{"formula": "EuScAl8", "sg": "C2/m", "case": "uniaxial [010] strain of -0.75%", "xc": "DFT (LDA)", "maximum distance from Eu to its first-shell neighbors [angstrom]": 3.615, "⟨ε_⊥⟩ [%]": 0.296}
{"formula": "EuZnSi", "sg": "Immm", "case": "+1.6% biaxial strain in the (100) plane", "xc": "DFT-PBEsol", "maximum distance from Eu to its first-shell neighbors [angstrom]": 3.230}
{"formula": "EuGaO3", "sg": "C2/m", "case": "+1.6% uniaxial strain along [100]", "xc": "DFT-PBEsol", "maximum distance from Eu to its first-shell neighbors [angstrom]": 2.424, "⟨ε_⊥⟩ [%]": -0.548}